DFT results

- freestanding HfO$_2$ membrane with (112) faces and 8 cation layers, derived from the tetragonal P42/nmc polymorph, indexed on a 3.6 × 3.6 × 5.2 Å cell, with 3 NH3 taken up on each face per 36 Å² cell: LDA on r2SCAN+rVV10 geometries (remark: not checked against measurements; the film left that phase as it relaxed, and what it became depends on the search) surface excess energy per unit area relative to the parent crystal and gaseous NH$_3$ at 0 K, averaged over both sides -0.245 J/m^2, relative energy (references: bulk monoclinic P21/c and free NH$_3$, 0 K) 45.0 meV per cation, ΔE$_{ads}$ per NH$_3$ vs. the bare slab (exothermic if negative) -1.632 eV
- a free-standing (001) film of 2 cation layers cut from monoclinic (P21/c) Hf0.5Zr0.5O2, Hf and Zr in alternate planes, in-plane lattice relaxed, with areas as cut, bare: r2SCAN+rVV10 (remark: not checked against measurements; the film left that phase as it relaxed, and what it became depends on the search) slab energy in excess of the bulk crystal divided by the total area of both surfaces 1.063 J/m^2, energy with respect to the bulk monoclinic (P21/c) phase 883.1 meV per cation, magnitude of the vacuum potential step across the slab 0.00 eV
- substrate-free ZrO$_2$ film with a thickness of 4 cation layers, cut parallel to the (001) plane of the polar Pca21 crystal, polar axis c, with 2 × (O replaced by 2 F) on each face per 27 Å² cell, faces named by its polarization as cut: one-shot HSE06 on r2SCAN+rVV10 orbitals and geometries (remark: not checked against measurements; the film left that phase as it relaxed, and what it became depends on the search) slab excess energy over the bulk crystal and isolated HF and H$_2$O at 0 K, divided by the combined area of both faces -1.502 J/m^2, formation energy relative to bulk monoclinic P21/c and gas-phase HF and H$_2$O at 0 K -563.4 meV per cation